DFT results

barium copper chromium arsenide (BaCuCrAs2) in I-4m2 was studied in WC (remark: doubtful: it includes the strain energy of another functional's geometry), where its formation energy from the elements equals -0.57 eV per atom. Within r2SCAN, the Mg-Au-Zn compound Mg4AuZn3 in R-3m is found to have a formation energy from the elements of -0.22 eV per atom. Within SCAN+rVV10, Zn4Hg4SeSTe6 in Cm (remark: doubtful: it includes the strain energy of another functional's geometry) is found to have a formation energy from the elements of -0.28 eV per atom. Cd4ZnS3Se2 in Cm was studied in PBEsol, where its formation energy from the elements equals -0.63 eV per atom. Within r2SCAN, cadmium hafnate in Pnma is found to have a formation energy from the elements of -2.85 eV per atom. WMo2Ga in P42/mmc was studied in r2SCAN, where its formation energy from the elements equals -0.11 eV per atom. Within r2SCAN, the Ca-Ir-Ga compound CaIrGa4 in Pmma is found to have a formation energy from the elements of -0.56 eV per atom. SnSi8C in Cm was studied in PBEsol, where its formation energy from the elements equals 0.19 eV per atom. the Ti-Co-Ir-Rh compound Ti4Co3IrRh4 in P2/c was studied in HSE06 (remark: doubtful: it includes the strain energy of another functional's geometry), where its formation energy from the elements equals -0.46 eV per atom. Zr4Zn2ON in Amm2 was studied in HSE06, where its formation energy from the elements equals -1.26 eV per atom. Fe6SiGe2 in P-62m was studied in BEEF-vdW (remark: doubtful: it includes the strain energy of another functional's geometry), where its formation energy from the elements equals -0.14 eV per atom. the La-Ir-Pd compound La2IrPd in P21/m was studied in r2SCAN (remark: doubtful: it includes the strain energy of another functional's geometry), where its formation energy from the elements equals -0.87 eV per atom. Within PBEsol, zirconium nickel oxide (Zr3NiO) in Cmcm is found to have a formation energy from the elements of -1.39 eV per atom. Within MACE-MPA-0 (machine-learned potential), CaCu3Si3GeO12 in R-3 is found to have a formation energy from the elements of -1.96 eV per atom. Within PBEsol, Co2PtNi2 in I4/mmm is found to have a formation energy from the elements of 0.00 eV per atom. the Sc-Pd-Au compound Sc2Pd3Au4 in C2/m was studied in BLYP (remark: doubtful: it includes the strain energy of another functional's geometry), where its formation energy from the elements equals -0.64 eV per atom.